Computed values

[r²SCAN+rVV10] PbY2ThTe6 (space group C2/m): formation enthalpy = -1.31 eV atom⁻¹